Computed values

compound	case	method	remark	wave number (harmonic) [1/cm]
otherwise hydrogen-terminated Si(111) surface	band of the Si-H stretch of SiH bonded to two Cl and Si (one mode per cell) at the reacting site after the step SiH2Cl2(g) → SiHCl2* + H* (at two neighbouring top atoms (bare Si and bare Si)), simulation cell of 1.2 nm²	DFT (PBEsol)	the product may have lower forms	2147